Simulation summary

According to r²SCAN, Y on Al's site next to a vacancy of O in alpha-Al2O3 (R-3c) (charge 0) (remark: the vacancy's electrons may be shared out unevenly) has a q_Bader(O) averaged over 3 atoms 2.7 Å from the defect center of -1.69 e, a Bader charge of one O atom 2.8 Å from the defect center of -1.68 e, a q_Bader(O) averaged over 2 atoms 3.1 Å from the defect center of -1.67 e, a q_Bader(O) averaged over 2 atoms 3.3 Å from the defect center of -1.70 e and a Bader charge of one O atom 4.9 Å from the defect center of -1.67 e.

According to r²SCAN, Sn on Hf's site next to Sn on Hf's site in monoclinic HfO2 (P21/c) (charge -2) has a Bader charge of one O atom 5.1 Å from the defect center of -1.29 e.

According to r2SCAN on r2SCAN+rVV10 geometries, a surface O atom (bonded to 3 La, and to Al of the adsorbate; 0.7 Å below the adsorbate-free surface's top heavy atom) beside the adsorbed product of the step O-H* + AlEt3 → O-AlEt2* + C2H6 on hydroxylated (0001) surface of hexagonal La2O3 with 10.0 OH groups per nm² (surface concentration Γ = 0.83 nm⁻²) (remark: one of several forms of this termination; the surface is metastable, as it has a lower form; the product may have lower forms) has a Bader atomic charge q(O) in the electronic ground state of -1.52 e.

According to r2SCAN on r2SCAN+rVV10 geometries, a surface O atom (bonded to Ga, and to Cl of the adsorbate; 0.3 Å above the adsorbate-free surface's top heavy atom) beside reacted Cl2 (split into Cl (on O) and Cl (on Ga)) on clean β-Ga2O3(010) surface (surface concentration Γ = 0.73 nm⁻²) (remark: the surface is metastable, as it has a lower form; other products may be lower; less sure, as electrons probably drifted into a level that the hole pulls down) has a Bader charge on O in the core-hole state, including the charge of the hole of -0.55 e.

According to r²SCAN, the Ti_{Zr}-Ge_{Zr} associate in monoclinic O2Zr (P2_1/c, no. 14) (charge 0, atom: O with 1 Ge at 1.89 Å and 2 Zr at 2.20 to 2.23 Å, 1.9 Å from the defect) has a ground-state q_Bader(O) of -1.30 e and a change in O Bader charge relative to the perfect crystal of 0.06 e.